Q: What does HISS + transition-state theory with r2SCAN prefactors give for V_O in a-In-Zn-O (In:Zn = 1:1) (162-atom supercell, sample 2) (remark: a learned potential made the glass; not checked against measurements)?
A: The log10(D [cm²/s]) (q = +2, T = 100 °C) is -22.2.

Task: estimate the HISS + transition-state theory with r2SCAN prefactors result for interstitial H in amorphous In-Ga-Zn oxide (In:Ga:Zn = 1:4:1) (174-atom sample no. 6) (remark: a learned potential made the glass; the activation energy is too high, to judge by measurements).
Answer: lg(D / cm² s⁻¹) at 100 °C, Fermi level at EC, with trapping at charge -1 -26.8, lg(D / cm² s⁻¹) at 200 °C, Fermi level at EC, with trapping at charge -1 -21.4, lg(D / cm² s⁻¹) at 300 °C, Fermi level at EC, with trapping at charge -1 -17.9 and lg(D / cm² s⁻¹) at 400 °C, Fermi level at EC, with trapping at charge -1 -15.3